DFT results

r2SCAN run on Ta2N (ditantalum nitride) in P-31m, trigonal, interstitial B, another low site, B next to 6 Ta and 1 N, host N displaced off the lattice sites, 2.09 Å from the nearest ideal Ta site finished: B vibrational energy ħω (lowest of three modes, frozen host lattice) = 90 meV, second-lowest of the three local vibrational mode energies of B (host atoms fixed) = 90 meV, energy of the highest of the three local vibrational modes of B in a frozen host lattice = 93 meV